Task: estimate the LAK ΔSCF on r2SCAN geometries result for a Zn atom (with a share of the trapped electrons; neighbours O at 1.93, 1.97 and 2.16 Å; nearest metal Ga at 2.37 Å; 4.59 Å from the defect) at an O vacancy holding one H (charge -1; as H on metal; the missing O was bonded to 2 Ga and 1 Zn; nearest metals Zn at 1.8 Å, Ga at 1.8 Å, Ga at 2.4 Å, Ga at 3.0 Å and Ga at 3.2 Å) in a-Ga-Zn-O (cation ratio Ga:Zn = 2:1) (remark: not checked against measurements; a learned potential made the glass; it may ionize in a larger cell; metals trap two of the electrons; without the cell's charged background, about 0.2 eV higher per unit of positive charge).
Answer: Zn 2p core-level binding energy shift relative to the Zn average in the defect-free film -0.62 eV

Q: What does binary-encounter-Bethe (BEB) theory on G0W0 levels//ωB97X-D3(BJ) give for gaseous Ta(OH) (name: hydroxotantalum) (remark: not checked against measurements)?
A: The Maxwellian-averaged ionization rate coefficient at an electron temperature of 2 eV is 2.2e-15 m³/s, the Maxwellian-averaged ionization rate coefficient at an electron temperature of 3 eV is 9.4e-15 m³/s, the Maxwellian-averaged ionization rate coefficient at an electron temperature of 5 eV is 3.4e-14 m³/s and the Maxwellian-averaged ionization rate coefficient at an electron temperature of 10 eV is 1.1e-13 m³/s.

Task: estimate the HSE06 hybrid DFT result for an O vacancy near an interface of the Al-doped HfO2/SiO2 bilayer on Si(001) (0.2 Å into the amorphous HfO2 from interface 3, the second interface of SiO2 with HfO2, total charge +1, reaction: H in the O vacancy → the vacancy + H on a nearby anion) (remark: one path at one site in one model; an end point may not be fully relaxed; more than one step, with one saddle converged; the path dips below its end; the products have a lower arrangement; not checked against measurements).
Answer: reverse activation energy 0.46 eV

Q: What does RPBE give for a 5-atom Nb cluster on Ta(110) (lowest form found, unreacted with the surface) (remark: the same calculation in r2SCAN+rVV10 missed its lab check)?
A: The Eb/n relative to isolated adatoms (positive = attractive) is 0.60 eV, the E_(N−1) + E1 − EN (adsorbed clusters and isolated adatom) is 0.72 eV, the formation energy per atom relative to the bulk metal is 0.34 eV, the average binding energy per atom of the supported cluster, free-atom reference (positive = bound) is 6.05 eV and the energy required to break up into separate 3- and 2-atom clusters on the surface is 0.88 eV.